DFT results

GGA-PBE run on B2 iron rhodium(1 1 0) surface (space group Pm-3m), t_film = 8.5 Å finished: workfunction = 4.78 eV
HSE06@PBE run on molybdenum disulfide, sheet finished: CBM depth below vacuum = 3.88 eV
GGA-PBEsol run on FeB-type YPt (space group Pnma), (010) surface, 6.7 Å film finished: workfunction = 3.82 eV
GGA-PBE run on AuCu (space group Pmmn), (100) surface, 5.6 Å film finished: computed VBM–CBM gap = 0.00 eV
GGA-PBE run on La3Ga(1 1 1) surface (space group Pm-3m), t_film = 5.7 Å finished: nearest-neighbor distance averaged over all atoms = 3.148 Å, film thickness (nucleus to nucleus) = 2.798 Å, smallest interatomic separation = 3.148 Å
SCAN run on Mg3SbAs (space group Cmme) finished: mean atomic volume = 25.8 Å3/atom
HSE run on tungsten disulfide, sheet finished: IP = 6.12 eV
DFT-LDA run on Cd2ZnTe3 (space group P3m1) finished: computed minimum vertical band gap = 0.380 eV
PBE+D3(BJ) run on MoSeTe (space group R3m) finished: mean atomic volume = 21.9 Å3/atom
r²SCAN run on Si3As3N(0001) surface (space group P6_3/m), t_film = 9.6 Å finished: CBM depth below vacuum = 4.08 eV
DFT-LDA run on K2ClBr(10-10) surface (space group R-3m), t_film = 3.8 Å finished: IP = 5.65 eV
RPBE run on L11 NiCu(11-20) surface, t_film = 7.4 Å (remark: doubtful) finished: magnetization M = 0.19 Bohr magnetons per atom